First-principles data

Ga₂InRu₈Ti₂Zn₃ [I4/mmm] | DFT-r2SCAN | formation energy -0.26 eV per atom
B₄CrMnNb₄ [P4/m] | MACE-MPA-0 (machine-learned potential) (remark: without LO-TO splitting) | highest zone-center phonon frequency 674 cm⁻¹
Li2SnGeTe4 [Cm] | DFT-PBEsol | mean distance from the Te site to its first shell of neighbours 2.742 Å
triclinic CuO₄W, (001) plane strained biaxially by -1.2% | WC | density of states within about 0.4 eV of the Fermi level 0.392 states/eV per atom
CaPdBN [P4/nmm] | DFT-r2SCAN | volume 13.5 Å³ per atom
C₄H₁₂CuN₂O₆ [C2/c] | r2SCAN+D3(BJ) | largest spin moment on one atom 0.677 μB
AtBa₂NaO₆ [Fm3̄m], -3.6% [001] uniaxial strain | DSH | calculated smallest direct gap 4.495 eV
CSi₇ [R3̄m] | DFT-PBEsol | volume 18.4 Å³ per atom
TaVIr6 [P-6m2] | DFT-r2SCAN | volume 14.4 Å³ per atom
NbPt₈ [I4/mmm] | MACE-MPA-0 (machine-learned potential) | elastic constant C44 99.17 GPa | Poisson's ratio (Hill average) 0.364 | longitudinal speed of sound in a polycrystal 4.334 km/s | transverse speed of sound in a polycrystal 2.003 km/s | elastic Debye temperature 267.7 K
CaSe₃Sr₂ [Cmcm], shear strain of +2.25% between the [001] and [010] directions | DFT-HSE06 | mean distance to the nearest neighbour 3.048 Å | shortest distance from Se to its first shell of neighbours 3.014 Å | longest distance from Se to its first shell of neighbours 3.166 Å
CuV₅ [P4/mmm] | DFT-PBEsol | lowest optical phonon at the zone centre (negative if imaginary) 93.69 cm⁻¹
Ca₃Cd₂Cu₂P₄ [P3̄m1] | PET-OMAD-S (machine-learned potential) | shear modulus (Hill average) 44.03 GPa | Young's modulus (Hill average) 108.9 GPa | elastic constant C11 153.5 GPa | elastic constant C12 48.23 GPa | elastic constant C13 37.39 GPa | elastic constant C33 91.15 GPa
AgAl₄CuNiPt [Pmm2] | DFT-r2SCAN | lattice constant a 3.837 Å | lattice constant b 3.859 Å | lattice constant c 7.628 Å | density 7.838 g/cm³ | mean distance to the nearest neighbour 2.550 Å
CuAs2O4 [P42/mbc], +1.5% biaxial strain in the (110) plane | r2SCAN+D3(BJ) | strain normal to the (110) plane -0.641 %
reidite (ZrSiO4) [I41/a] | DFT (LDA) | calculated band gap 4.19 eV [expt.: ZrSiO4 (phase not stated): band gap 6.5 eV]
Hf4Se2TeS5 [Cm] | optB88-vdW | volume 24.4 Å³ per atom
Pt₂SSe₅Ti [P3m1] | SCAN | density of states within about 0.2 eV of the Fermi level 0.135 states/eV per atom
Al3B4N6As [R3m], +1.6% biaxial strain in the (0001) plane, other dimensions held | MS-PBEl | calculated band gap 0.00 eV
Ca₃Ga₃O₁₄SbSi₂ [P321] | DFT-r2SCAN | formation energy -2.72 eV per atom
MnPt9Au2 [P4/mmm] | optB88-vdW | density of states within about 0.4 eV of the Fermi level 0.943 states/eV per atom | spin polarisation near the Fermi level 6.86 % | largest spin moment on one atom 3.646 μB
Ag₃HgY₄ [P4/mmm] | DFT-r2SCAN | formation energy -0.42 eV per atom
K₃NbO₄ [I4̄2m] | SevenNet-l3i5 (machine-learned potential) | shear modulus (Hill average) 11.39 GPa | Young's modulus (Hill average) 30.92 GPa | elastic constant C11 49.42 GPa | elastic constant C12 28.09 GPa | elastic constant C13 31.30 GPa | elastic constant C33 44.59 GPa
monoclinic BaBiO3 [C2/m], +3% biaxial strain in the (001) plane | DFT-PBEsol | calculated band gap 0.00 eV